Simulation summary

Sn6LaCa (space group P4/mmm, No. 123), (110)-plane biaxial strain: +1% | PET-OMAD-S (machine-learned potential) | average volume per atom: 26.5 Å³/atom
AgBO2 (space group P21/c, No. 14) | DFT (PBEsol) | average volume per atom: 11.3 Å³/atom